Calculated properties

[r²SCAN] yttrium dialuminide (YAl₂) in P6₃/mmc, No. 194: shear modulus of elasticity = 66 GPa, Young modulus = 157 GPa
[r²SCAN] Ru₂NbSn in I4/mmm, No. 139: shear modulus of elasticity = 94 GPa, Young modulus = 248 GPa
[r²SCAN] MnAl₃₀HfO₄₈ in P1, No. 1: shear modulus of elasticity = 145 GPa, Young modulus = 364 GPa
[r²SCAN+rVV10] Ta12SnSe3 in P4mm: shear modulus of elasticity = 67 GPa, Young modulus = 167 GPa
[r²SCAN] ZrAgIn in Pnma, No. 62: shear modulus of elasticity = 34 GPa, Young modulus = 92 GPa
[r²SCAN+rVV10] K₂CuGaAs₂ in Ibam, No. 72: shear modulus of elasticity = 14 GPa, Young modulus = 37 GPa
[r²SCAN] AgHgVO₄ in P2₁/c, No. 14: shear modulus of elasticity = 14 GPa, Young modulus = 40 GPa
[GGA-PBEsol] RbNi₆In₃Sb₂ in P3̄m1, No. 164: shear modulus of elasticity = 21 GPa, Young modulus = 53 GPa
[r²SCAN+rVV10] La₂Ga₂Te in R3̄m, No. 166: shear modulus of elasticity = 45 GPa, Young modulus = 110 GPa
[r²SCAN] Ni3In2Ge in P6/mmm: shear modulus of elasticity = 53 GPa, Young modulus = 138 GPa
[r²SCAN] TaIr₂ in Pnma, No. 62: shear modulus of elasticity = 156 GPa, Young modulus = 403 GPa
[r²SCAN] Ag₅Au₄Al in P4/m, No. 83: shear modulus of elasticity = 20 GPa, Young modulus = 56 GPa